Simulation summary

[r²SCAN+rVV10] Rb₂ScInBr₆ [#148], neutral native In interstitial (Inᵢ), 30-atom cell, μi = μi(pure element): formation energy = 1.84 eV